We ran ωB97M-V//PBE0-D3(BJ) on the gas-phase reaction W(NEt2)5 → W(NHEt)(NEt2)4 + C2H4 (remark: not checked against measurements) and found that its ΔH(298 K) of reaction is 39.5 kJ/mol, its Gibbs energy change on reaction at 298 K and 1 bar is -15 kJ/mol, its Gibbs energy change on reaction at 500 K and 1 bar is -53 kJ/mol and its Gibbs energy change on reaction at 700 K and 1 bar is -89 kJ/mol. When the gas-phase reaction TaO(OiPr)3 → TaO(OH)(OiPr)2 + propene is calculated with ωB97M-V//PBE0-D3(BJ) (remark: not checked against measurements), the enthalpy of activation, ΔH‡, at T = 298 K for one step is 240.9 kJ/mol, the one-step free-energy barrier, ΔG‡, at T = 298 K and p = 1 bar is 233 kJ/mol, the one-step free-energy barrier, ΔG‡, at T = 500 K and p = 1 bar is 227 kJ/mol and the one-step free-energy barrier, ΔG‡, at T = 700 K and p = 1 bar is 222 kJ/mol. When the non-polar Pbcn phase of HfO₂ with 3.12% of the cations replaced by Mg and 1.56% of the O sites vacant for charge compensation (clamped to the polar phase's (001) plane at -2% biaxial strain, in its own lowest orientation, one quasi-random Hf31MgO63 cell) is calculated with HSE06 on r2SCAN+rVV10 geometries (remark: not checked against measurements), the highest occupied level relative to that of the polar Pca2_1 film, aligned at the anions is -0.35 eV and the CBM relative to the polar Pca21 film's CBM, anion-aligned is -0.22 eV. When the dissociation of gaseous Ni(CO)₂(N₂) into Ni(CO)(N₂) and CO is calculated with ωB97M-V//ωB97X-D3(BJ) (remark: not checked against measurements), the bond dissociation energy D_0 is 1.18 eV. We ran ωB97X-D3(BJ) on gaseous SnMe2(vinyl) (name: dimethyl(vinyl)tin) and found that its minimum center–ligand bond length r(Sn–C) is 2.132 Å, its maximum centre-to-ligand Sn–C distance is 2.150 Å, its smallest ∠(C–Sn–C) is 106 deg and its largest angle subtended at Sn by two C atoms is 109 deg. We ran PBE0-D3(BJ)/SMD//B3LYP-D4 on the aqueous cleavage of the Ge-O bond of Ge(OH)3-OSi(OH)3 (a cluster model of SiGe's oxide) by H2O2 (keeping its O-O bond) (3 further explicit waters, etchant at 1 mol/L, associative path) (remark: this method missed its lab check) and found that its Gibbs free energy change from the separated reactants to the product complex at 25 °C is 31.2 kJ/mol. We ran ωB97X-D3(BJ) on gaseous HfF3(NH3) (name: amminetrifluorohafnium) and found that its Hirshfeld spin population on the NH3 ligand is 0.05. When CNH/HfN(100) with mixed Hf/N termination is calculated with r2SCAN+rVV10//rev-vdW-DF2 (remark: the same calculation in rev-vdW-DF2 missed its lab check; the program warned about an electronic state), the energy of formation from CH₄(g), NH₃(g) and H₂(g) is 1.86 eV.